Calculated properties

| Formula | Space group | Functional | Remark | Formation energy per atom [eV/atom] | measured |
|---|---|---|---|---|---|
| brucite magnesium hydroxide | P-3m1, #164 | HSE06+D3 | - | -1.85 | formation enthalpy -924.2 kJ/mol (298 K, crystalline) |
| lithium metasilicate | Cmc21, #36 | BLYP | - | -2.67 | formation enthalpy -1649.5 kJ/mol, or -2.8493 eV/atom (orthorhombic, 298.15 K) |
| tetradymite-type Sb2SeTe2 | R-3m, #166 | rVV10 | - | -0.17 | - |
| ZrI3 | Pmmn | PET-OMat (a learned potential that was trained on PBE), at its own relaxed structure and not DFT's | in space group P6_3/mcm | -0.98 | ZrI3 (phase not stated): formation enthalpy -397.48 kJ/mol (298 K) |